With HISS, we obtain for interstitial Si near the interface of Si4O5N2 on Si(001) (1.2 Å into the Si from interface 1, bonded to 1 N + 1 O + 1 Si at charge +2, bonded to 1 N + 3 Si at charge 0) (remark: one site in one model; shallow levels aren't counted) a stable charge with the Fermi level at the VBM of Si of 2 e and a stable charge with the Fermi level at the CBM of Si of 0.00 e.